Relaxed structures from a DFT study of a Si vacancy near the interface of Si3N4 on Si(111)

They can include metastable forms and reference structures, such as a clean host or a free molecule. Learned potentials proposed many of the starting structures, and made any amorphous part.

A periodic cell (H25N83Si171, charge -1, net moment 1 μB), relaxed in HSE06:
279
Lattice="11.5491 0 0 0 13.3358 0 -0.9832 0.6514 26.3475" pbc="T T T"
Si 7.434 6.499 0.441
Si 1.614 3.399 0.488
Si 11.14 6.683 0.456
Si 3.608 6.929 0.546
Si 11.236 0.326 0.735
Si 5.28 3.603 0.693
Si 1.777 10.184 0.652
Si 5.689 10.211 0.709
Si 3.497 0.198 0.778
Si 9.322 10.249 0.928
Si 9.349 3.389 1
Si 7.495 0.199 1.154
Si 1.641 5.699 1.19
Si 11.313 9.004 1.268
Si 7.476 8.86 1.391
Si 5.439 5.77 1.517
Si 3.682 9.113 1.457
Si 1.581 12.406 1.501
Si 3.486 2.398 1.577
Si 7.261 2.492 1.618
Si 9.325 5.668 1.596
Si 5.472 12.415 1.551
Si 11.334 2.426 1.728
Si 9.44 12.438 1.807
Si 1.67 5.731 3.682
Si 11.325 9.056 3.723
Si 7.447 9.021 3.795
Si 3.634 9.112 3.833
Si 3.556 2.432 3.926
Si 9.351 5.748 3.946
Si 5.509 5.787 3.891
Si 1.634 12.443 3.881
Si 5.485 12.454 3.898
Si 11.312 2.425 4.043
Si 7.381 2.462 3.962
Si 9.428 12.434 4.089
Si 1.693 7.952 4.547
Si 9.398 7.993 4.623
Si 7.421 11.292 4.609
Si 5.478 1.332 4.739
Si 3.564 4.662 4.655
Si 7.409 4.667 4.745
Si 11.322 4.671 4.687
Si 5.519 7.999 4.683
Si 3.572 11.34 4.665
Si 11.334 11.256 4.699
Si 1.675 1.304 4.78
Si 9.33 1.351 4.764
Si 1.693 7.973 6.941
Si 5.505 8.018 7.037
Si 9.379 8.004 6.985
Si -0.232 11.338 7.039
Si 7.409 11.341 6.985
Si 3.589 11.395 7.033
Si 1.683 1.35 7.136
Si 9.336 1.346 7.115
Si 5.502 1.359 7.099
Si -0.244 4.666 7.066
Si 3.583 4.66 7.051
Si 7.428 4.672 7.102
Si 1.692 10.212 7.732
Si 9.351 10.24 7.719
Si -0.24 6.897 7.776
Si 3.596 6.872 7.823
Si 7.435 6.913 7.795
Si 5.492 10.254 7.812
Si -0.263 0.246 7.868
Si 7.401 0.217 7.887
Si 1.668 3.576 7.936
Si 5.507 3.57 7.934
Si 9.358 3.559 7.902
Si 3.607 0.273 7.952
Si 1.693 10.262 10.05
Si 9.348 10.267 10.042
Si -0.235 6.904 10.122
Si 7.416 6.921 10.138
Si -0.253 0.301 10.241
Si 3.601 6.845 10.19
Si 5.48 10.275 10.171
Si 3.621 0.378 10.345
Si 9.351 3.545 10.284
Si 1.662 3.636 10.338
Si 5.542 3.605 10.343
Si 7.393 13.56 10.283
Si -0.261 9.164 10.724
Si 3.553 9.091 10.835
Si 7.441 9.155 10.837
Si 9.348 5.821 10.88
Si 9.371 12.448 10.898
Si 1.702 12.482 10.886
Si 5.557 5.833 11.121
Si 1.649 5.87 11.1
Si 5.453 12.45 11.131
Si 7.438 2.418 11.198
Si -0.266 2.517 11.181
Si 3.602 2.652 11.282
Si -0.282 9.12 13.011
Si 3.441 9.075 13.143
Si 9.352 5.835 13.199
Si 7.389 9.137 13.151
Si 9.382 12.391 13.22
Si 1.668 12.5 13.206
Si 1.932 5.769 13.465
Si 5.558 5.781 13.527
Si 5.379 12.362 13.544
Si -0.287 2.621 13.623
Si 7.463 2.32 13.669
Si 3.587 2.762 13.791
Si 9.352 8.081 13.87
Si -0.197 11.29 13.892
Si 1.505 8.027 14.046
Si 5.418 8.126 13.963
Si 7.438 11.303 14.013
Si 1.675 1.379 14.104
Si -0.196 5.109 14.166
Si 3.372 11.149 14.162
Si 9.547 1.099 14.322
Si 7.605 4.67 14.317
Si 5.303 1.228 14.393
N 3.511 3.448 15.449
H 7.62 11.098 15.481
N 9.665 8.242 15.592
N 5.405 8.764 15.577
N 0.151 11.228 15.632
N 1.936 1.157 15.803
H 7.163 1.982 15.8
N -0.557 5.881 15.807
N 1.023 8.43 15.78
N 2.995 10.469 15.808
N 9.846 13.569 15.873
N 8.08 4.779 16.013
H 9.382 9.142 15.964
N 4.816 1.036 16.14
H 6.191 8.462 16.145
Si -0.436 7.616 16.293
Si 1.326 10.094 16.306
H 1.453 0.523 16.434
Si 3.322 1.945 16.35
H -0.318 3.159 16.644
Si 9.707 4.996 16.602
Si 4.306 9.586 16.594
Si -0.596 12.375 16.674
N 7.214 2.142 16.805
N 10.261 3.374 16.832
Si 3.973 4.197 17.02
Si 7.093 3.858 17.187
Si 8.766 13.343 17.209
N 5.568 4.441 17.311
N 7.068 12.959 17.321
Si 5.979 1.075 17.408
H 3.266 7.61 17.425
H 2.006 5.452 17.498
H 8.17 7.851 17.527
H 3.507 12.377 17.578
N 3.677 8.485 17.734
N 5.221 10.548 17.687
N 9.659 11.879 17.668
N 3.226 2.76 17.839
N 0.609 13.004 17.794
N 2.949 5.395 17.863
N 10.83 8.134 18.039
N 0.997 10.364 18.019
N 9.561 5.783 18.136
Si 6.618 11.466 18.065
H 0.274 0.504 18.262
Si 9.621 2.695 18.258
N 9.396 1.016 18.446
Si 9.269 7.409 18.376
N 7.856 10.326 18.541
N 3.213 12.123 18.515
N 8.14 3.583 18.608
Si 1.548 11.891 18.725
H 10.124 5.369 18.868
N 5.143 1.395 19.029
Si 0.083 9.307 19.028
H 0.124 3.514 19.122
Si 9.244 11.19 19.141
Si 4.44 8.35 19.244
Si 4.446 11.12 19.176
Si 3.767 2.519 19.408
N -0.619 2.888 19.4
N 6.129 8.088 19.36
N 5.88 12.023 19.51
H 7.332 1.059 19.554
Si 3.083 5.513 19.587
Si 7.352 9.217 19.679
Si 8.691 0.644 19.945
H 1.643 1.722 19.919
N 3.686 7.066 20.029
N 8.472 7.742 19.983
N 10.348 10.131 20.005
Si 7.774 4.15 20.142
N 4.067 4.129 20.191
N 6.585 5.386 20.244
N 4.116 9.762 20.243
Si 5.573 13.546 20.186
N 1.178 8.949 20.344
N 8.593 12.302 20.319
N 2.455 1.946 20.487
N 1.528 6.045 20.452
Si 6.825 6.98 20.451
N 1.517 11.916 20.458
Si 2.211 7.622 20.767
H 9.079 7.839 20.802
N 9.259 4.494 20.921
Si 10.361 3.14 20.971
N 9.17 1.798 21.154
N 6.76 3.216 21.21
Si 5.487 4.385 21.18
N 7.21 9.898 21.215
N 4.37 12.924 21.289
Si 1.365 10.429 21.366
N 6.57 0.632 21.576
Si 2.77 12.46 21.636
Si 7.741 11.514 21.708
N 0.304 3.884 21.755
Si 0.66 5.538 21.835
Si 10.213 10.072 21.777
Si 7.606 1.949 21.963
Si 3.772 9.591 22.007
N 6.528 7.318 22.125
Si 2.093 1.922 22.2
N 2.751 8.184 22.323
N 2.744 10.872 22.338
Si 9.43 5.012 22.507
N -0.837 6.181 22.49
Si 6.606 8.939 22.536
N 0.149 10.399 22.513
N 9.121 11.134 22.599
Si 5.497 13.114 22.582
N 9.609 8.666 22.743
N 5.184 4.957 22.84
N 2.428 13.639 22.781
H 2.608 5.457 23.022
N 5.081 9.512 23.049
N 6.533 11.857 23.001
N 0.627 1.923 23.192
N 3.35 2.662 23.238
N 1.687 5.843 23.218
N 8.061 5.488 23.312
N 9.957 3.611 23.412
Si 6.459 6.078 23.37
Si 0.106 3.524 23.472
Si 10.488 7.444 23.628
N 7.815 1.903 23.663
Si 1.976 7.5 23.73
Si 8.904 9.884 23.78
Si 3.307 1.057 24.032
Si 4.398 3.833 23.988
N 4.974 13.888 24.023
N 0.435 8.171 24.104
N 7.285 9.499 24.071
Si 5.941 10.619 24.058
Si 0.188 9.906 24.17
Si 6.365 1.522 24.559
Si 9.13 2.669 24.589
Si 0.604 1.726 24.901
N 5.603 2.976 24.874
H 3.9 7.912 24.937
N 10.168 10.113 24.901
Si 8.358 5.69 24.993
H 2.015 11.157 24.958
N 6.735 6.435 25.139
N 9.69 6.857 25.119
N 2.948 7.628 25.144
N 0.64 3.5 25.155
H 6.281 3.651 25.22
H 4.961 12.231 25.198
H 3.356 5.543 25.301
N 1.118 10.804 25.263
H 10.128 11.033 25.32
N 2.173 1.001 25.389
N 10.365 1.48 25.357
N 3.881 4.68 25.375
N 5.063 11.229 25.367
N 8.54 4.031 25.6
H 7.684 13.341 25.621
H 8.159 11.284 25.835
N 7.083 0.779 25.87

A periodic cell (H25N83Si171, charge -2), relaxed in HSE06:
279
Lattice="11.5491 0 0 0 13.3358 0 -0.9832 0.6514 26.3475" pbc="T T T"
Si 7.439 6.499 0.444
Si 1.618 3.392 0.493
Si 11.145 6.682 0.458
Si 3.613 6.925 0.553
Si 11.238 0.319 0.739
Si 5.285 3.599 0.701
Si 1.78 10.181 0.653
Si 5.691 10.206 0.709
Si 3.501 0.191 0.782
Si 9.323 10.242 0.932
Si 9.352 3.386 1.002
Si 7.499 0.193 1.153
Si 1.644 5.694 1.192
Si 11.316 9 1.276
Si 7.476 8.855 1.395
Si 5.444 5.766 1.521
Si 3.683 9.108 1.46
Si 1.583 12.4 1.507
Si 3.489 2.392 1.581
Si 7.265 2.485 1.62
Si 9.33 5.667 1.594
Si 5.476 12.407 1.552
Si 11.335 2.42 1.73
Si 9.442 12.43 1.811
Si 1.67 5.722 3.682
Si 11.323 9.045 3.73
Si 7.442 9.009 3.799
Si 3.632 9.099 3.834
Si 3.555 2.42 3.928
Si 9.354 5.741 3.94
Si 5.51 5.778 3.892
Si 1.632 12.43 3.886
Si 5.484 12.439 3.897
Si 11.311 2.415 4.043
Si 7.383 2.45 3.961
Si 9.426 12.422 4.093
Si 1.691 7.94 4.554
Si 9.392 7.982 4.629
Si 7.419 11.279 4.615
Si 5.479 1.315 4.732
Si 3.564 4.652 4.653
Si 7.415 4.659 4.734
Si 11.32 4.662 4.683
Si 5.515 7.987 4.69
Si 11.331 11.242 4.709
Si 3.571 11.323 4.666
Si 1.673 1.292 4.781
Si 9.331 1.339 4.768
Si 1.688 7.957 6.95
Si 3.582 4.642 7.045
Si 5.497 8.001 7.046
Si 9.367 7.987 6.991
Si 7.404 11.323 6.992
Si 3.585 11.375 7.031
Si 1.68 1.333 7.134
Si 5.501 1.335 7.085
Si 9.335 1.33 7.119
Si -0.246 4.654 7.058
Si 7.432 4.66 7.083
Si -0.239 11.318 7.051
Si 1.689 10.196 7.743
Si 9.34 10.219 7.734
Si -0.25 6.882 7.776
Si 3.589 6.85 7.833
Si 7.423 6.893 7.806
Si 5.486 10.236 7.823
Si -0.265 0.227 7.873
Si 3.605 0.25 7.939
Si 7.399 0.2 7.889
Si 5.519 3.55 7.896
Si 9.357 3.549 7.894
Si 1.663 3.562 7.925
Si -0.242 6.881 10.118
Si 1.689 10.246 10.065
Si 9.33 10.237 10.06
Si -0.251 0.277 10.247
Si 3.594 6.808 10.203
Si 7.394 6.888 10.152
Si 5.47 10.254 10.185
Si 3.62 0.375 10.319
Si 9.351 3.528 10.275
Si 1.687 3.603 10.318
Si 5.539 3.556 10.281
Si 7.391 13.54 10.285
Si -0.267 9.142 10.723
Si 3.545 9.058 10.842
Si 9.338 5.803 10.878
Si 7.419 9.119 10.865
Si 9.367 12.423 10.902
Si 1.715 12.473 10.898
Si 1.631 5.833 11.096
Si 5.545 5.759 11.115
Si 5.439 12.442 11.125
Si 7.439 2.403 11.185
Si -0.258 2.505 11.153
Si 3.628 2.623 11.27
Si -0.294 9.146 13.011
Si 9.32 5.85 13.199
Si 3.423 9.041 13.152
Si 7.293 9.051 13.187
Si 9.358 12.349 13.226
Si 1.703 12.593 13.223
Si 5.415 5.438 13.521
Si 1.877 5.724 13.464
Si 5.349 12.421 13.543
Si -0.264 2.615 13.584
Si 7.511 2.307 13.665
Si 3.799 3.202 13.825
Si 9.329 8.102 13.866
Si -0.168 11.329 13.872
Si 1.821 1.573 14.038
Si 5.319 7.924 13.983
Si 1.469 8.005 14.026
Si 7.374 11.266 14.001
Si -0.247 5.113 14.134
Si 3.37 11.145 14.149
Si 9.573 1.076 14.292
Si 7.6 4.659 14.298
Si 5.285 1.34 14.368
H 7.557 11.082 15.475
N 3.558 3.573 15.557
N 9.655 8.251 15.59
N 5.333 8.621 15.588
N 0.158 11.227 15.618
N 1.94 1.312 15.76
H 7.151 2.025 15.798
N -0.574 5.887 15.794
N 1.014 8.423 15.774
N 2.998 10.451 15.802
N 9.86 13.57 15.863
N 8.07 4.785 16.011
H 9.386 9.157 15.96
N 4.805 1.092 16.131
H 6.088 8.27 16.171
H 1.498 0.577 16.3
Si -0.446 7.614 16.279
Si 1.324 10.087 16.29
Si 3.334 2.042 16.358
H -0.327 3.153 16.597
Si 9.698 5.001 16.588
Si 4.295 9.548 16.588
Si -0.58 12.381 16.658
N 7.203 2.17 16.807
N 10.266 3.385 16.831
Si 4.008 4.251 17.114
Si 7.103 3.88 17.21
Si 8.778 13.347 17.195
N 7.073 12.971 17.308
Si 5.974 1.094 17.391
N 5.6 4.491 17.428
H 3.247 7.608 17.468
H 8.164 7.859 17.529
H 2.019 5.441 17.556
H 3.518 12.384 17.57
N 5.233 10.529 17.662
N 9.676 11.885 17.663
N 3.656 8.488 17.767
N 0.645 13.009 17.755
N 3.234 2.794 17.887
N 2.961 5.434 17.928
N 10.829 8.137 18.037
N 0.995 10.369 18.01
Si 6.624 11.467 18.038
N 9.555 5.789 18.128
H 0.37 0.55 18.183
Si 9.639 2.7 18.253
N 9.405 1.022 18.434
Si 9.269 7.414 18.368
N 7.863 10.332 18.533
N 3.225 12.115 18.503
N 8.164 3.585 18.619
Si 1.558 11.895 18.705
H 10.14 5.383 18.846
N 5.153 1.399 19.035
Si 0.087 9.311 19.02
H 0.139 3.519 19.115
Si 9.253 11.195 19.131
Si 4.456 11.109 19.152
Si 4.442 8.349 19.263
Si 3.782 2.522 19.436
N -0.599 2.89 19.4
N 6.134 8.09 19.365
N 5.883 12.019 19.487
H 7.345 1.068 19.553
Si 3.094 5.524 19.643
Si 7.356 9.223 19.672
Si 8.704 0.648 19.933
H 1.64 1.784 19.927
N 8.476 7.75 19.982
N 10.353 10.136 20.002
Si 7.79 4.15 20.148
N 3.703 7.076 20.079
N 4.074 4.132 20.238
N 4.126 9.77 20.247
Si 5.586 13.54 20.174
N 6.606 5.389 20.271
N 1.183 8.959 20.342
N 8.602 12.307 20.311
N 1.525 11.924 20.444
N 2.461 1.942 20.504
N 1.535 6.057 20.482
Si 6.837 6.986 20.456
Si 2.213 7.637 20.785
H 9.088 7.85 20.796
N 9.275 4.494 20.929
Si 10.376 3.142 20.967
N 9.188 1.796 21.151
N 6.776 3.213 21.218
Si 5.506 4.386 21.199
N 7.214 9.906 21.209
N 4.383 12.931 21.283
Si 1.37 10.442 21.359
N 6.589 0.621 21.569
Si 2.779 12.471 21.622
Si 7.747 11.524 21.701
N 0.317 3.887 21.768
Si 10.219 10.078 21.771
Si 0.668 5.543 21.858
Si 7.623 1.942 21.959
Si 3.776 9.605 22.008
N 6.538 7.326 22.131
Si 2.099 1.921 22.21
N 2.746 8.206 22.339
N 2.749 10.887 22.332
Si 9.44 5.011 22.515
N -0.83 6.183 22.503
Si 6.611 8.948 22.532
N 0.155 10.408 22.509
N 9.126 11.141 22.593
Si 5.506 13.117 22.577
N 9.617 8.673 22.743
N 2.441 13.639 22.783
N 5.199 4.959 22.856
N 5.085 9.519 23.049
N 6.54 11.86 23.001
H 2.613 5.464 23.05
N 0.63 1.915 23.197
N 1.692 5.853 23.241
N 3.355 2.663 23.251
N 8.071 5.491 23.317
N 9.964 3.611 23.422
Si 6.47 6.085 23.375
Si 0.11 3.516 23.479
Si 10.491 7.451 23.634
N 7.826 1.896 23.662
Si 1.979 7.512 23.742
Si 8.909 9.893 23.775
Si 3.316 1.054 24.036
Si 4.409 3.832 23.997
N 4.985 13.889 24.02
N 0.436 8.181 24.111
N 7.291 9.505 24.069
Si 5.947 10.624 24.058
Si 0.19 9.916 24.166
Si 6.376 1.519 24.558
Si 9.136 2.665 24.592
Si 0.61 1.718 24.906
N 5.615 2.972 24.878
H 3.902 7.932 24.946
N 10.171 10.123 24.897
Si 8.365 5.691 24.998
H 2.014 11.169 24.96
N 6.743 6.438 25.143
N 9.695 6.86 25.122
N 0.648 3.492 25.159
H 6.293 3.646 25.225
N 2.955 7.634 25.152
H 4.967 12.232 25.202
H 3.37 5.544 25.308
N 1.119 10.811 25.264
H 10.13 11.038 25.325
N 2.179 0.992 25.392
N 10.37 1.474 25.36
N 3.89 4.678 25.383
N 5.068 11.23 25.367
N 8.542 4.028 25.601
H 7.69 13.334 25.622
H 8.159 11.275 25.838
N 7.09 0.774 25.87
